Computed values

Within PBEsol, CuSc2N (space group No. 123) is found to have a resistivity at 300 K of a square wire 8 nm wide of 26.0 μΩ cm.
Within PBEsol, Ni3Ca2LiH9 (space group No. 164) is found to have a resistivity at 300 K of a square wire 8 nm wide of 22.4 μΩ cm.
YB2C2 (space group P4/mbm) was studied in PBEsol, where its resistivity at 300 K of a square wire 8 nm wide equals 31.2 μΩ cm.
In2Ti5C3 (space group No. 166) was studied in PBEsol, where its resistivity at 300 K of a square wire 8 nm wide equals 20.0 μΩ cm.
Within PBEsol, CuIrTe2 (space group P-3m1) is found to have a resistivity at 300 K of a square wire 8 nm wide of 51.9 μΩ cm.
In3Zr5B (space group No. 193) was studied in PBEsol, where its resistivity at 300 K of a square wire 8 nm wide equals 39.2 μΩ cm.
TiMgB4 (space group No. 191) was studied in PBEsol, where its resistivity at 300 K of a square wire 8 nm wide equals 17.7 μΩ cm.
Ga5Au3Sc2 (space group No. 36) was studied in PBEsol, where its resistivity at 300 K of a square wire 8 nm wide equals 27.4 μΩ cm.
Within PBEsol, Ti4GeB4N (space group No. 194) is found to have a resistivity at 300 K of a square wire 8 nm wide of 49.5 μΩ cm.
Within PBEsol, MoN (space group No. 194) is found to have a resistivity at 300 K of a square wire 8 nm wide of 16.8 μΩ cm.
NiV4B4 (space group No. 12) was studied in PBEsol, where its resistivity at 300 K of a square wire 8 nm wide equals 34.3 μΩ cm.
Al2Zn2La (space group No. 139) was studied in PBEsol, where its resistivity at 300 K of a square wire 8 nm wide equals 32.4 μΩ cm.
Mo2RuAl4B2 (space group Pmmn) was studied in PBEsol, where its resistivity at 300 K of a square wire 8 nm wide equals 37.3 μΩ cm.
Within PBEsol, Zr2ScB2N2 (space group No. 166) is found to have a resistivity at 300 K of a square wire 8 nm wide of 27.0 μΩ cm.
Within PBEsol, Ni2CaNaH6 (space group No. 225) is found to have a resistivity at 300 K of a square wire 8 nm wide of 4.8 μΩ cm.
Within PBEsol, LiPdGa2 (space group Fm-3m) is found to have a resistivity at 300 K of a square wire 8 nm wide of 20.6 μΩ cm.
Within PBEsol, PdAs2 (space group No. 58) is found to have a resistivity at 300 K of a square wire 8 nm wide of 38.4 μΩ cm.
CaSrN (space group No. 160) was studied in PBEsol, where its resistivity at 300 K of a square wire 8 nm wide equals 28.8 μΩ cm.
Within PBEsol, Ga8Ni9Mg2 (space group No. 166) is found to have a resistivity at 300 K of a square wire 8 nm wide of 9.6 μΩ cm.
Within PBEsol, rock salt HfN is found to have a resistivity at 300 K of a square wire 8 nm wide of 16.9 μΩ cm.
Within PBEsol, BeScSi (space group No. 187) is found to have a resistivity at 300 K of a square wire 8 nm wide of 23.2 μΩ cm.
InMg2B2 (space group No. 187) was studied in PBEsol, where its resistivity at 300 K of a square wire 8 nm wide equals 16.0 μΩ cm.
Ga2Tc4Nb3 (space group No. 139) was studied in PBEsol, where its resistivity at 300 K of a square wire 8 nm wide equals 27.3 μΩ cm.
Hf4Si3AsTe4 (space group No. 111) was studied in PBEsol, where its resistivity at 300 K of a square wire 8 nm wide equals 28.2 μΩ cm.
Within PBEsol, Y3C12Se2 (space group No. 164) is found to have a resistivity at 300 K of a square wire 8 nm wide of 55.1 μΩ cm.
Within PBEsol, ZnBe4Ni (space group No. 216) is found to have a resistivity at 300 K of a square wire 8 nm wide of 35.6 μΩ cm.
LiPdGa (space group P-3m1) was studied in PBEsol, where its resistivity at 300 K of a square wire 8 nm wide equals 15.7 μΩ cm.
MoV3N4 (space group No. 187) was studied in PBEsol, where its resistivity at 300 K of a square wire 8 nm wide equals 13.0 μΩ cm.
Zn2Cu3Ni (space group No. 123) was studied in PBEsol, where its resistivity at 300 K of a square wire 8 nm wide equals 14.5 μΩ cm.
Within PBEsol, Nb2CH (space group P3m1) is found to have a resistivity at 300 K of a square wire 8 nm wide of 23.8 μΩ cm.
Within PBEsol, Mg9ScN2 (space group No. 160) is found to have a resistivity at 300 K of a square wire 8 nm wide of 15.1 μΩ cm.
WC-type NbN (space group P-6m2) was studied in PBEsol, where its resistivity at 300 K of a square wire 8 nm wide equals 78.1 μΩ cm.